Computed values

Calculations on In_Si–O_i in diamond cubic Si (charge 0, spin 1/2, about Cs symmetry, nucleus: Si with 3 Si at 2.32 to 2.35 Å and 1 In at 2.53 Å, 3.79 Å from the atom with the most spin) with PBEsol on HSE06 geometries yield an atomic spin population (Voronoi partitioning) of 0.090 electrons.